TiZrMg2S6 (R3), neutral antisite Mg on the Zr sublattice, relative to the pure elements, supercell of 40 atoms by PET-MAD-S 1.6+D3(BJ) (machine-learned potential) -> formation energy 3.64 eV
Si4Ge3C (P-43m), neutral C monovacancy, relative to the pure elements, supercell of 64 atoms by DFT-PBE (remark: doubtful: it includes the strain energy of another functional's geometry) -> formation energy 1.10 eV
Ni20B6Sn3 (Fm-3m), neutral Ni monovacancy (14-fold site), relative to the pure elements, supercell of 29 atoms by DFT (LDA) (remark: doubtful: it includes the strain energy of another functional's geometry) -> formation energy 1.35 eV
TaNbN (P3m1), neutral C interstitial, 27-atom cell, from the pure elements by DFT-PBEsol -> formation energy 0.01 eV
Zn4MgCaAs4 (P-1), neutral native As interstitial, relative to the pure elements, supercell of 30 atoms by BLYP (remark: doubtful: it includes the strain energy of another functional's geometry) -> formation energy 3.25 eV
Zn4MgO5 (Cm), neutral native O interstitial, relative to the pure elements, supercell of 30 atoms by DFT-PBE -> formation energy 1.65 eV
Al4Ga2PAs5 (P3m1), neutral antisite Ga on the As sublattice (site 4 of 5), relative to the pure elements, supercell of 36 atoms by DFT-PBE (remark: doubtful: it includes the strain energy of another functional's geometry) -> formation energy 3.05 eV
MoWN2 (P3m1), neutral Mo monovacancy (site 1 of 2), relative to the pure elements, supercell of 32 atoms by DFT (LDA) -> formation energy 1.07 eV